- La$_9$In$_3$C$_2$ (P$\bar{3}$m1), neutral In-on-La antisite defect ($\mathrm{In_{La}}$) (14-fold site), periodic cell with 28 atoms: r²SCAN+SOC density of states within about 0.4 eV of the Fermi energy 0.723 states/eV per atom
- Zr$_4$ZnC$_2$Bi (P$\bar{6}$m2), neutral C vacancy ($\mathrm{V_{C}}$), 32 atoms per supercell, pure elements as reference: DFT (PBEsol) formation energy 2.78 eV
- SrCa$_2$MgAu$_4$(10$\bar{1}$0) (R$\bar{3}$m), 7.2 Å thin film: r²SCAN+D3(BJ)-ATM work function Φ 2.66 eV
- Sr$_2$MgZn, (110) film, about 8 Å thick, with gallium in place of the outermost magnesium: DFT-LDA (remark: doubtful) density of states within about 0.2 eV of the Fermi energy 0.933 states/eV per atom